Simulation summary

We ran WC on FeCSi (C2/m, #12) (ferromagnetic) and found that its density of states N(E) averaged over approximately E_F ± 0.4 eV is 0.445 states/eV per atom, its electron spin polarization in an energy window around E_F is -7.12 % and its highest spin moment of any atom is 0.568 Bohr magnetons.
We ran DFT (LDA) on In3TeSeS2 (P-1) (P-1 order with 80% unlike pairs) and found that its density of states N(E) averaged over approximately E_F ± 0.4 eV is 0.220 states/eV per atom.
When TiCrC (R3m, #160) is calculated with DFT-PBEsol, the density of states N(E) averaged over approximately E_F ± 0.4 eV is 0.908 states/eV per atom.
We ran DFT-HSE06 on Ti₂PtSiGe (Pmc2₁, #26) and found that its density of states N(E) averaged over approximately E_F ± 0.4 eV is 0.428 states/eV per atom.
We ran DFT-PBEsol on Pb₂IrO₄ (P4/mmm, #123) and found that its density of states N(E) averaged over approximately E_F ± 0.4 eV is 0.703 states/eV per atom.
When InGa₆N₄Sb₃ (Cm, #8) is calculated with BEEF-vdW, the density of states N(E) averaged over approximately E_F ± 0.4 eV is 0.236 states/eV per atom.
When ZrTeSe (P1, #1) (67% unlike-species pairs, P1 ordering) is calculated with DFT-PBEsol, the density of states N(E) averaged over approximately E_F ± 0.4 eV is 0.334 states/eV per atom and the configurational energy (Cm ordering taken as zero) is 1.757 meV per atom.
We ran rev-vdW-DF2 on SnSi₄C (P3m1, #156) (under biaxial strain of -3% in the (0001) plane, other dimensions fixed) and found that its density of states N(E) averaged over approximately E_F ± 0.4 eV is 0.257 states/eV per atom, its strain energy E_s is 16.86 meV per atom and its direction-averaged in-plane stress σ_ip (positive for tension) is -4.595 GPa.
When PtPd₃Te₂Se₆ (P1, #1) is calculated with DFT-PBEsol, the density of states N(E) averaged over approximately E_F ± 0.4 eV is 0.411 states/eV per atom.
When Re₃Pt₁₂Cu (P4/mmm, #123) (sheared by +4.5% between the [001] and [100] axes) is calculated with DFT-r2SCAN, the density of states N(E) averaged over approximately E_F ± 0.4 eV is 1.102 states/eV per atom, the strain energy E_s is 11.86 meV per atom and the shear stress τ is 5.698 GPa.
We ran HISS on LiFe₂B₂ (I4/mmm, #139) and found that its density of states N(E) averaged over approximately E_F ± 0.4 eV is 0.262 states/eV per atom and its highest spin moment of any atom is 2.611 Bohr magnetons.
When SnSi₂ (Pmna, #53) (+2% axial strain in the [010] direction) is calculated with DFT-r2SCAN, the density of states N(E) averaged over approximately E_F ± 0.4 eV is 0.122 states/eV per atom, the strain energy E_s is 2.852 meV per atom and the uniaxial stress σ (positive in tension) is 1.953 GPa.
We ran DFT-r2SCAN on Ti3IrNi3Si5 (R3m) and found that its density of states N(E) averaged over approximately E_F ± 0.4 eV is 0.421 states/eV per atom.
When Ir₂Co₈NiPt (C2, #5) is calculated with DFT-PBEsol, the density of states N(E) averaged over approximately E_F ± 0.4 eV is 1.326 states/eV per atom, the electron spin polarization in an energy window around E_F is -29.64 % and the highest spin moment of any atom is 1.700 Bohr magnetons.
We ran vdW-DF-cx on Sc₂Re₂BC₂ (P1, #1) and found that its density of states N(E) averaged over approximately E_F ± 0.4 eV is 0.400 states/eV per atom.
When C₄N₅Se₃ (P1̄, #2) is calculated with r2SCAN+rVV10 (remark: doubtful: the average over energy may be far from the value at the Fermi level itself, and can even change the other way), the density of states N(E) averaged over approximately E_F ± 0.4 eV is 0.181 states/eV per atom.
When CoNiAlSi₂ (P2₁/m, #11) is calculated with DFT-HSE06, the density of states N(E) averaged over approximately E_F ± 0.4 eV is 0.170 states/eV per atom.
When TiSn2NbSe8 (P3m1) (on the lattice of TiSn2NbS8) is calculated with DFT (LDA), the density of states N(E) averaged over approximately E_F ± 0.4 eV is 0.342 states/eV per atom.
When Ag2CuSnTe4 (Fmm2) is calculated with TASK, the density of states N(E) averaged over approximately E_F ± 0.4 eV is 0.434 states/eV per atom.
When Zr₄CoNi₃Ge₄ (I4̄2m, #121) is calculated with DFT-r2SCAN, the density of states N(E) averaged over approximately E_F ± 0.4 eV is 0.649 states/eV per atom.
We ran MS-PBEl on Be₄CdSnS₆ (P2/m, #10) and found that its density of states N(E) averaged over approximately E_F ± 0.4 eV is 0.036 states/eV per atom.
When TiNi₄Zn₂Ge (P4/mmm, #123) (33% unlike-species pairs, P4/mmm ordering) is calculated with DFT-HSE06, the density of states N(E) averaged over approximately E_F ± 0.4 eV is 0.444 states/eV per atom.
We ran DFT (LDA) on TaMo3SSe7 (Pm) and found that its density of states N(E) averaged over approximately E_F ± 0.4 eV is 0.319 states/eV per atom.
When Al₁₃C₂ (R3̄m, #166) is calculated with DFT-HSE06, the density of states N(E) averaged over approximately E_F ± 0.4 eV is 0.290 states/eV per atom, the isotropic shear modulus μ (Hill approximation) is 23.98 GPa, the Hill-averaged Young's modulus is 64.75 GPa, the single-crystal elastic constant C11 is 97.36 GPa, the single-crystal elastic constant C12 is 53.71 GPa and the single-crystal elastic constant C13 is 54.12 GPa.
When D024 TiPt3 (P63/mmc) is calculated with optPBE-vdW, the density of states N(E) averaged over approximately E_F ± 0.4 eV is 0.605 states/eV per atom.
We ran DFT-PBEsol on Hf3SnSe8 (R-3m) and found that its density of states N(E) averaged over approximately E_F ± 0.4 eV is 0.214 states/eV per atom.
We ran DFT (LDA) on Fe₂CoNi₉ (P4/mmm, #123) and found that its density of states N(E) averaged over approximately E_F ± 0.4 eV is 1.110 states/eV per atom, its electron spin polarization in an energy window around E_F is -61.70 % and its highest spin moment of any atom is 2.646 Bohr magnetons.
We ran DFT-PBEsol on Sr4Cr3O10 (I4/mmm) (-1.6% biaxial strain in the (001) plane) (remark: not the ground state) and found that its density of states N(E) averaged over approximately E_F ± 0.4 eV is 0.437 states/eV per atom, its electron spin polarization in an energy window around E_F is 78.33 %, its highest spin moment of any atom is 1.805 Bohr magnetons, its strain energy E_s is 5.793 meV per atom and its direction-averaged in-plane stress σ_ip (positive for tension) is -5.257 GPa.
When Zr₄HfAlN₆ (C2/m, #12) (under biaxial strain of +1% in the (001) plane, other dimensions fixed) is calculated with MVS, the density of states N(E) averaged over approximately E_F ± 0.4 eV is 0.251 states/eV per atom.
We ran DFT-PBEsol on Mn₃Co₂Ni₇ (Pmmm, #47) (-2.25% axial strain in the [100] direction) and found that its density of states N(E) averaged over approximately E_F ± 0.4 eV is 1.302 states/eV per atom, its electron spin polarization in an energy window around E_F is 19.51 %, its highest spin moment of any atom is 2.799 Bohr magnetons, its strain energy E_s is 2.669 meV per atom and its uniaxial stress σ (positive in tension) is -3.589 GPa.
We ran vdW-DF-cx on TaNb₂Si₆ (P1, #1) and found that its density of states N(E) averaged over approximately E_F ± 0.4 eV is 0.314 states/eV per atom.
When Zr₂₇O₄₉ (P3m1, #156) (under biaxial strain of +1.6% in the (112̄0) plane) is calculated with DFT-PBEsol (remark: doubtful: this method may have relaxed the cell to another structure than the given one), the density of states N(E) averaged over approximately E_F ± 0.4 eV is 0.185 states/eV per atom.